Simulation summary

Within r²SCAN, trigonal SrZnGaSi5As2 (space group P-3m1, no. 164) (temperature: 300) is found to have a r2SCAN Boltzmann-transport lattice thermal conductivity κl along the best-conducting direction at 300 K of 16.71 W/m-K, a mean κ_lat at 300 K with no phonon–isotope scattering (r2SCAN phonon BTE) of 12.73 W/m-K, a four-phonon scattering fraction for heat-carrying modes at 300 K from the Boltzmann transport equation with r2SCAN of 11.8 %, a phonon mean free path at 50% cumulative lattice thermal conductivity at 300 K (BTE, r2SCAN) of 31.3 nm, a lattice contribution to the thermal conductivity along a at 300 K (Boltzmann transport, r2SCAN functional) of 16.71 W/m-K and a κph(300 K) parallel to b from the Peierls–Boltzmann equation at the r²SCAN level of 16.71 W/m-K.
GeSiO4 (space group Cmmm) (temperature: 300, grain: 20) was studied in r²SCAN, where its r2SCAN Boltzmann-transport lattice thermal conductivity κl along the best-conducting direction at 300 K equals 68.59 W/m-K, its mean κ_lat at 300 K with no phonon–isotope scattering (r2SCAN phonon BTE) equals 54.97 W/m-K, its four-phonon scattering fraction for heat-carrying modes at 300 K from the Boltzmann transport equation with r2SCAN equals 2.3 %, its phonon mean free path at 50% cumulative lattice thermal conductivity at 300 K (BTE, r2SCAN) equals 64.1 nm, its lattice contribution to the thermal conductivity along a at 300 K (Boltzmann transport, r2SCAN functional) equals 48.31 W/m-K and its κph(300 K) parallel to b from the Peierls–Boltzmann equation at the r²SCAN level equals 40.84 W/m-K.
Within r²SCAN, hexagonal Al5C3N (space group P63/mmc, no. 194) is found to have a r2SCAN Boltzmann-transport lattice thermal conductivity κl along the best-conducting direction at 300 K of 16.07 W/m-K.
In the lab, ZrSiO4 (I41/amd) shows a thermal conductivity of 4.01 W/(m K) (zircon, single crystal, in the basal plane, 318.7 K, natural crystal with some impurity). zircon (ZrSiO4) (temperature: 300) was studied in r²SCAN, where its r2SCAN Boltzmann-transport lattice thermal conductivity κl along the best-conducting direction at 300 K equals 23.76 W/m-K, its mean κ_lat at 300 K with no phonon–isotope scattering (r2SCAN phonon BTE) equals 21.50 W/m-K, its four-phonon scattering fraction for heat-carrying modes at 300 K from the Boltzmann transport equation with r2SCAN equals 3.4 %, its phonon mean free path at 50% cumulative lattice thermal conductivity at 300 K (BTE, r2SCAN) equals 52.8 nm, its lattice contribution to the thermal conductivity along a at 300 K (Boltzmann transport, r2SCAN functional) equals 19.75 W/m-K and its κph(300 K) parallel to b from the Peierls–Boltzmann equation at the r²SCAN level equals 19.75 W/m-K.
Cs2CdGeSe4 (space group C2/c) was studied in r2SCAN+rVV10, where its r2SCAN Boltzmann-transport lattice thermal conductivity κl along the best-conducting direction at 300 K equals 0.36 W/m-K.
orthorhombic Mg2SnO4 (space group Cmmm, no. 65) (temperature: 300) was studied in r²SCAN, where its r2SCAN Boltzmann-transport lattice thermal conductivity κl along the best-conducting direction at 300 K equals 11.05 W/m-K, its mean κ_lat at 300 K with no phonon–isotope scattering (r2SCAN phonon BTE) equals 6.88 W/m-K, its four-phonon scattering fraction for heat-carrying modes at 300 K from the Boltzmann transport equation with r2SCAN equals 10.0 %, its phonon mean free path at 50% cumulative lattice thermal conductivity at 300 K (BTE, r2SCAN) equals 11.7 nm, its lattice contribution to the thermal conductivity along a at 300 K (Boltzmann transport, r2SCAN functional) equals 4.91 W/m-K and its κph(300 K) parallel to b from the Peierls–Boltzmann equation at the r²SCAN level equals 4.37 W/m-K.
cubic double perovskite Sr2AlNbO6 (temperature: 300, grain: 20) was studied in r²SCAN, where its r2SCAN Boltzmann-transport lattice thermal conductivity κl along the best-conducting direction at 300 K equals 8.89 W/m-K, its mean κ_lat at 300 K with no phonon–isotope scattering (r2SCAN phonon BTE) equals 8.91 W/m-K, its four-phonon scattering fraction for heat-carrying modes at 300 K from the Boltzmann transport equation with r2SCAN equals 17.6 %, its phonon mean free path at 50% cumulative lattice thermal conductivity at 300 K (BTE, r2SCAN) equals 6.7 nm, its lattice contribution to the thermal conductivity along a at 300 K (Boltzmann transport, r2SCAN functional) equals 8.89 W/m-K and its κph(300 K) parallel to b from the Peierls–Boltzmann equation at the r²SCAN level equals 8.89 W/m-K.
Within r2SCAN+rVV10, Ag2ZnGeTe4 (space group I-4) is found to have a r2SCAN Boltzmann-transport lattice thermal conductivity κl along the best-conducting direction at 300 K of 1.25 W/m-K.
Within r2SCAN+rVV10, trigonal CaMg2Bi2 (space group P-3m1, no. 164) is found to have a r2SCAN Boltzmann-transport lattice thermal conductivity κl along the best-conducting direction at 300 K of 5.12 W/m-K.
tetragonal Be2GeO4 (space group I-42m, no. 121) (temperature: 300) was studied in r²SCAN, where its r2SCAN Boltzmann-transport lattice thermal conductivity κl along the best-conducting direction at 300 K equals 78.33 W/m-K, its mean κ_lat at 300 K with no phonon–isotope scattering (r2SCAN phonon BTE) equals 67.89 W/m-K, its four-phonon scattering fraction for heat-carrying modes at 300 K from the Boltzmann transport equation with r2SCAN equals 2.0 %, its phonon mean free path at 50% cumulative lattice thermal conductivity at 300 K (BTE, r2SCAN) equals 146.3 nm, its lattice contribution to the thermal conductivity along a at 300 K (Boltzmann transport, r2SCAN functional) equals 53.99 W/m-K and its κph(300 K) parallel to b from the Peierls–Boltzmann equation at the r²SCAN level equals 53.99 W/m-K.
Within r2SCAN+rVV10, Er2HfS5 (space group C2/m) (temperature: 300) is found to have a r2SCAN Boltzmann-transport lattice thermal conductivity κl along the best-conducting direction at 300 K of 8.49 W/m-K, a mean κ_lat at 300 K with no phonon–isotope scattering (r2SCAN phonon BTE) of 5.68 W/m-K, a four-phonon scattering fraction for heat-carrying modes at 300 K from the Boltzmann transport equation with r2SCAN of 8.0 %, a phonon mean free path at 50% cumulative lattice thermal conductivity at 300 K (BTE, r2SCAN) of 72.4 nm, a lattice contribution to the thermal conductivity along a at 300 K (Boltzmann transport, r2SCAN functional) of 2.48 W/m-K and a κph(300 K) parallel to b from the Peierls–Boltzmann equation at the r²SCAN level of 8.49 W/m-K.
YBO3 (space group R-3c) (temperature: 300) was studied in r²SCAN, where its r2SCAN Boltzmann-transport lattice thermal conductivity κl along the best-conducting direction at 300 K equals 6.49 W/m-K, its mean κ_lat at 300 K with no phonon–isotope scattering (r2SCAN phonon BTE) equals 6.57 W/m-K, its four-phonon scattering fraction for heat-carrying modes at 300 K from the Boltzmann transport equation with r2SCAN equals 8.1 %, its phonon mean free path at 50% cumulative lattice thermal conductivity at 300 K (BTE, r2SCAN) equals 16.5 nm, its lattice contribution to the thermal conductivity along a at 300 K (Boltzmann transport, r2SCAN functional) equals 6.49 W/m-K and its κph(300 K) parallel to b from the Peierls–Boltzmann equation at the r²SCAN level equals 6.49 W/m-K.